Simulation summary

DFT (r2SCAN) gives IrCa2Na2O6 (#12) a largest local spin moment inside an integration sphere of 1.20 μB. r²SCAN+rVV10 gives YbRbS2 (#166) a largest local spin moment inside an integration sphere of 0.77 μB.